Simulation summary

formula  functional  remark  result
GaAs, doped with 10^17.4 cm⁻³ Zn, grown at 1000 °C with anion share 0 and 10^−1.5 bar of hydrogen, annealed at 375 °C  VASP (PBEsol with hybrid band edges)  -  log10 of the hole concentration in cm⁻³ 17.41; base-10 logarithm of the compensating charge per cubic centimeter 14.27; log10 of the solubility limit in cm⁻³ 19.63; supersaturation expressed as a chemical potential difference -1.01 eV
10^17.7 cm⁻³ Zn-doped GaSe from growth at 900 °C and anion share 1  HSE06 defect energies in mass action  -  log10 of the hole concentration in cm⁻³ 16.09; base-10 logarithm of the compensating charge per cubic centimeter 15.2; log10 of the solubility limit in cm⁻³ 17.78; supersaturation expressed as a chemical potential difference -0.0338 eV
Si, doped with 10^19.15 cm⁻³ Ga, grown at 700 °C with 10^−3.5 bar of hydrogen, annealed at 400 °C  Ours   (r²SCAN)  -  log10 of the hole concentration in cm⁻³ 19.15; log10 of the solubility limit in cm⁻³ 19.67; supersaturation expressed as a chemical potential difference -0.185 eV
10^18.8 cm⁻³ Na-doped SnS from growth at 400 °C and anion share 1  Ours   (r²SCAN)  -  log10 of the hole concentration in cm⁻³ 19.80; acceptor level E_A 0.00141 eV; supersaturation expressed as a chemical potential difference -0.321 eV
ZnTe doped with copper (10^17.26 cm⁻³) and sulfur (10^17.5 cm⁻³) at a growth temperature of 1000 °C and an anion share of 0.75  VASP (PBEsol)  -  log10 of the hole concentration in cm⁻³ 19.19; base-10 logarithm of the compensating charge per cubic centimeter 13.53; log10 of the solubility limit in cm⁻³ 20.51; supersaturation expressed as a chemical potential difference -0.825 eV
4H-SiC crystal grown in hydrogen (10^−1 bar, 1400 °C, anion share 1) with Al incorporated at 10^17.58 cm⁻³ and then heat-treated at 1400 °C  VASP (PBEsol with hybrid band edges)  hydrogen from H2 or its compound with the anion, whichever gives it the lower chemical potential  log10 of the hole concentration in cm⁻³ 15.61; base-10 logarithm of the compensating charge per cubic centimeter 12.17; supersaturation expressed as a chemical potential difference -0.899 eV
diamond (C) containing 10^19.65 B atoms/cm³ after growth at 1700 °C  VASP (PBEsol with hybrid band edges)  -  log10 of the hole concentration in cm⁻³ 17.56; supersaturation expressed as a chemical potential difference -0.0774 eV
ZnTe, doped with 10^18 cm⁻³ Li, grown at 925 °C with anion share 1  HSE (33% exact exchange) defect energies in mass action  -  log10 of the hole concentration in cm⁻³ 18.13; log10 of the solubility limit in cm⁻³ 20.31; supersaturation expressed as a chemical potential difference -0.759 eV
10^20.7 cm⁻³ Nb-doped WSe2 from growth at 1100 °C and anion share 0.6  Ours   (r²SCAN)  -  log10 of the hole concentration in cm⁻³ 20.70; acceptor level E_A 0.0823 eV; supersaturation expressed as a chemical potential difference -0.265 eV
10^20.55 cm⁻³ Nb-doped WS2 from growth at 900 °C and anion share 0.8  Ours   (r²SCAN)  -  log10 of the hole concentration in cm⁻³ 20.55; acceptor level E_A 0.110 eV; supersaturation expressed as a chemical potential difference -0.132 eV
GaP grown in a hydrogen ambient (10^−1 bar, 720 °C, anion share 0.5) with Mg at a doping level of 10^16.9 cm⁻³ and given a post-growth anneal at 550 °C  HSE (33% exact exchange) defect energies in mass action  -  log10 of the hole concentration in cm⁻³ 16.88
GaAs, doped with 10^17.2 cm⁻³ Mg, grown at 800 °C with anion share 0.9  VASP (PBEsol with hybrid band edges)  -  log10 of the hole concentration in cm⁻³ 17.10; base-10 logarithm of the compensating charge per cubic centimeter 16.37; supersaturation expressed as a chemical potential difference -0.700 eV
10^18.9 cm⁻³ K-doped SnSe from growth at 475 °C and anion share 1  Ours   (r²SCAN)  -  log10 of the hole concentration in cm⁻³ 19.96; acceptor level E_A 0.00177 eV; base-10 logarithm of the compensating charge per cubic centimeter 13.64; supersaturation expressed as a chemical potential difference 0.0535 eV
gallium-doped germanium grown at 800 °C with a dopant concentration of 10^19.9 cm⁻³  VASP (PBEsol with hybrid band edges)  -  log10 of the hole concentration in cm⁻³ 19.90; base-10 logarithm of the compensating charge per cubic centimeter 12.46; log10 of the solubility limit in cm⁻³ 20.58; supersaturation expressed as a chemical potential difference -0.432 eV
CuAlO2 containing 10^19.85 Mg atoms/cm³, grown at 1080 °C, anion richness 0.85 (0 = anion-poor, 1 = anion-rich) and copper share 1  HSE06 defect energies in mass-action equilibrium  -  log10 of the hole concentration in cm⁻³ 17.41; base-10 logarithm of the compensating charge per cubic centimeter 13.26; supersaturation expressed as a chemical potential difference -0.0928 eV
10^19.6 cm⁻³ Be-doped BP from growth at 1100 °C and anion share 0  HSE (25% exact exchange, 33% in cubic BN) defect energies in mass action  -  log10 of the hole concentration in cm⁻³ 19.58; supersaturation expressed as a chemical potential difference 0.364 eV
MoSe2, doped with 10^20 cm⁻³ Nb, grown at 1100 °C with anion share 0.7  VASP (PBEsol with hybrid band edges)  -  log10 of the hole concentration in cm⁻³ 19.07; supersaturation expressed as a chemical potential difference -0.573 eV
InAs, doped with 10^19.38 cm⁻³ Zn, grown at 900 °C with anion share 1 and 10^−1 bar of hydrogen, annealed at 450 °C  Ours   (r²SCAN)  -  log10 of the hole concentration in cm⁻³ 19.38; base-10 logarithm of the compensating charge per cubic centimeter 17.58; log10 of the solubility limit in cm⁻³ 20.07; supersaturation expressed as a chemical potential difference -0.306 eV
CuI, doped with 10^16.5 cm⁻³ Li, grown at 200 °C with anion share 0.7  VASP (PBEsol with hybrid band edges)  -  log10 of the hole concentration in cm⁻³ 18.55; acceptor level E_A 0.150 eV; base-10 logarithm of the compensating charge per cubic centimeter 16.49; supersaturation expressed as a chemical potential difference -0.438 eV
GaSb, doped with 10^18.2 cm⁻³ Zn, grown at 700 °C with anion share 0.6 and 10^−3 bar of hydrogen, annealed at 350 °C  VASP (PBEsol with hybrid band edges)  -  log10 of the hole concentration in cm⁻³ 18.55; base-10 logarithm of the compensating charge per cubic centimeter 15.41; log10 of the solubility limit in cm⁻³ 20.36; supersaturation expressed as a chemical potential difference -0.866 eV
solid solution of 47 mol% GaAs in GaP, Mg-doped at a level of 10^15.4 cm⁻³, after growth at 600 °C with anion share 0.7  VASP (PBEsol)  -  log10 of the hole concentration in cm⁻³ 15.40; acceptor level E_A 0.0303 eV; supersaturation expressed as a chemical potential difference -0.641 eV
solid solution of 50 mol% SnSe in SnS, Tl-doped at a level of 10^19.04 cm⁻³, after growth at 300 °C with anion share 1  VASP (PBEsol)  -  log10 of the hole concentration in cm⁻³ 19.34; acceptor level E_A 0.00130 eV; supersaturation expressed as a chemical potential difference -0.403 eV
GaP with 20% GaAs, doped with 10^18.95 cm⁻³ Be, grown at 1000 °C with anion share 0.45  Ours   (r²SCAN)  -  log10 of the hole concentration in cm⁻³ 18.95; acceptor level E_A 0.0354 eV; supersaturation expressed as a chemical potential difference -0.760 eV
solid solution of 35 mol% AlSb in GaSb, Si-doped at a level of 10^18.5 cm⁻³, after growth at 700 °C with anion share 0  VASP (PBEsol with hybrid band edges)  -  log10 of the hole concentration in cm⁻³ 18.50; log10 of the solubility limit in cm⁻³ 19.58; supersaturation expressed as a chemical potential difference -0.419 eV